Compound & Space group & System & Method & Remark & Result \\
\hline
AgCu2PSe4 & No. 121 & - & r2SCAN & - & calculated band gap 0.5 eV \\
PbSb2O6-type SrSb2O6 & No. 162 & - & r2SCAN & - & formation energy -2.1 eV/atom \\
B4COCl6 & No. 160 & - & HSE06 & - & calculated least direct gap 5.37 eV \\
pyrochlore In2Ru2O7 & - & - & r2SCAN & the magnetic order is undecided & net magnetic moment 0.0 μB/atom \\
Hg2ZnTe3 & No. 9 & - & HSE06 & - & calculated band gap 0.7 eV \\
Mn3FeAl4 & I4/mmm & - & r2SCAN & - & volume 14 Å³/atom \\
Zr2IrAl3 & No. 166 & (11-20) face & r2SCAN & - & surface energy 2.0 J/m2 \\
Cs2VP4O13 & I4mm & - & r²SCAN+U & - & density 3.07 g/cm³; energy above competing phases 28 meV/atom \\
CdZn3Se4 & P-43m & - & HSE06 & - & Young's modulus 65.3 GPa; shear modulus 25 GPa; bulk modulus 59 GPa \\
NiRh2Te4 & C2/m & - & PBEsol+DMFT at 600 K with a fixed double counting, paramagnetic & - & paramagnet's gap by DMFT 0.0 eV; mass enhancement by DMFT 1.34; electronic heat capacity coefficient γ by DMFT, per formula unit 10.7 mJ/(mol K²); largest instantaneous local moment along one axis by DMFT 1.14 μB; paramagnet's largest lasting local moment along one axis by DMFT 0.21 μB \\
BaGa2SiS6 & No. 1 & (1 0 0) face & r2SCAN & may be polar & surface energy 0.6 J/m2 \\
SrCaP2 & No. 189 & - & r2SCAN & - & formation energy -1.3 eV/atom \\